DFT results

We ran r2SCAN meta-GGA on CdSiF₆ in No. 225 (P = 16 GPa) and found that its frequency of the lowest Γ-point optical mode (negative values denote imaginary frequencies) is -156.9 cm-1, its ε∞ (isotropic average) is 1.936, its long-wavelength refractive index n∞ averaged over polarisation directions is 1.391 and its optical anisotropy Δn (ne − no) is 0.000.
When Ni5Si in Cmmm is calculated with MACE-MPA-0 (machine-learned potential), the frequency of the lowest Γ-point optical mode (negative values denote imaginary frequencies) is 159.1 cm-1.
We ran SOGGA on PbGe8Si3 in P3m1 (+2.25% shear strain between [1-100] and [11-20]) and found that its frequency of the lowest Γ-point optical mode (negative values denote imaginary frequencies) is 23.64 cm-1.
When HgMg₃O₄ in No. 115 is calculated with DFT (PBEsol), the frequency of the lowest Γ-point optical mode (negative values denote imaginary frequencies) is -26.56 cm-1.
When GaAl₃P₂As₂ in No. 38 (P = 6 GPa) is calculated with r2SCAN meta-GGA, the frequency of the lowest Γ-point optical mode (negative values denote imaginary frequencies) is 70.09 cm-1, the Tr(κL)/3 at 300 K is 47.03 W m⁻¹ K⁻¹ and the average κL at 300 K (isotopically pure) is 47.93 W m⁻¹ K⁻¹.
When LaLi5F8 in I-4m2 is calculated with PET-MAD-S 1.6 (machine-learned potential), the frequency of the lowest Γ-point optical mode (negative values denote imaginary frequencies) is -82.11 cm-1.
We ran r2SCAN meta-GGA on MnFeInGa in Pmmm (-3% biaxial strain in the (010) plane, other dimensions held) and found that its frequency of the lowest Γ-point optical mode (negative values denote imaginary frequencies) is 119.6 cm-1.
We ran DFT (PBEsol) on RbNaCdSnCl₆ in No. 146 and found that its frequency of the lowest Γ-point optical mode (negative values denote imaginary frequencies) is 15.85 cm-1, its ε∞ (isotropic average) is 3.748, its long-wavelength refractive index n∞ averaged over polarisation directions is 1.936 and its optical anisotropy Δn (ne − no) is -0.050.
When Al3As2Bi in Imm2 (on the lattice of Al3As2Sb) is calculated with r2SCAN meta-GGA, the frequency of the lowest Γ-point optical mode (negative values denote imaginary frequencies) is 60.91 cm-1.
When ZrAg2In4 in P4/mmm is calculated with PET-MAD-S 1.6 (machine-learned potential), the frequency of the lowest Γ-point optical mode (negative values denote imaginary frequencies) is 55.43 cm-1.
We ran HSE06 hybrid DFT on In₂Ga₄NP₄As in No. 1 (+1% biaxial strain parallel to (100), zero out-of-plane strain) and found that its frequency of the lowest Γ-point optical mode (negative values denote imaginary frequencies) is 71.55 cm-1.
We ran DFT (PBEsol) on SrCr2C2 in I4/mmm (+1% biaxial strain in the (001) plane) and found that its frequency of the lowest Γ-point optical mode (negative values denote imaginary frequencies) is 84.73 cm-1.
We ran r2SCAN meta-GGA on MgPtRhIn in No. 216 and found that its frequency of the lowest Γ-point optical mode (negative values denote imaginary frequencies) is 123.2 cm-1.
We ran DFT-LDA on anti-NiAs-type NbN (under uniaxial strain of +1.6% in the [0001] direction) and found that its frequency of the lowest Γ-point optical mode (negative values denote imaginary frequencies) is 184.3 cm-1.
When KLi2F3 in Immm (+1.6% biaxial strain in the (010) plane, other dimensions held) is calculated with r2SCAN meta-GGA, the frequency of the lowest Γ-point optical mode (negative values denote imaginary frequencies) is 125.2 cm-1.
When H in P63/mmc (at 4 GPa) is calculated with HSE06+D3 (remark: doubtful: two programs disagree under rVV10), the frequency of the lowest Γ-point optical mode (negative values denote imaginary frequencies) is -244.8 cm-1.
We ran r2SCAN meta-GGA on Ca₂BiBr in No. 166 (under uniaxial strain of -1% in the [0001] direction) and found that its frequency of the lowest Γ-point optical mode (negative values denote imaginary frequencies) is 42.42 cm-1.
When WRu₂Ni in No. 123 (under uniaxial strain of +2% in the [001] direction) is calculated with r2SCAN meta-GGA (remark: doubtful: differences from other cells or methods may come from unequal k-meshes, smearings or other settings), the frequency of the lowest Γ-point optical mode (negative values denote imaginary frequencies) is 107.2 cm-1.
We ran HSE12s on SrZrCo₂ in No. 123 (remark: doubtful) and found that its frequency of the lowest Γ-point optical mode (negative values denote imaginary frequencies) is 80.86 cm-1.
When Y₂CuAu in No. 225 (cell parameters taken from Y₂CuGa) is calculated with PET-OMat-S (machine-learned potential), the frequency of the lowest Γ-point optical mode (negative values denote imaginary frequencies) is 57.57 cm-1.
We ran PET-MAD-S 1.6 (machine-learned potential) on HgPbF₆ in No. 148 (cell parameters taken from HgSnF₆) and found that its frequency of the lowest Γ-point optical mode (negative values denote imaginary frequencies) is 63.37 cm-1.
We ran DFT (PBEsol) on In₂S in No. 164 and found that its frequency of the lowest Γ-point optical mode (negative values denote imaginary frequencies) is 79.56 cm-1.
We ran DFT (PBEsol) on NbPt₂ in No. 71 (+0.8% biaxial strain parallel to (001)) and found that its frequency of the lowest Γ-point optical mode (negative values denote imaginary frequencies) is 103.4 cm-1.
We ran PET-OMat-S (machine-learned potential) on YCo₃B₂ in No. 191 (P = 15 GPa) and found that its frequency of the lowest Γ-point optical mode (negative values denote imaginary frequencies) is 171.5 cm-1.